First-principles data

## monoclinic HfO2 in P21/c, In on Hf's site next to Sn on Hf's site, charge 0, spin 1/2, about C1 symmetry, nucleus: Hf with 7 O at 2.04 to 2.22 Å, 2.22 Å from the atom with the most spin
DD-PBE0 on HSE06 geometries results
remark: a lower, rearranged state exists; the isotropic part lacks core polarization
isotropic component of the ¹⁷⁷Hf hyperfine tensor: -14.8 MHz
¹⁷⁷Hf dipolar HFC A_dip (A∥ = A_iso + 2A_dip): -0.69 MHz